DFT results

Within HISS+SOC, Cu2In2STeSe2 (C2, No. 5) is found to have an electron effective mass m* of 0.13 mₑ. Within DFT (PBEsol), Ag2B2Te3Se (C2, No. 5) is found to have an electron effective mass m* of 0.22 mₑ.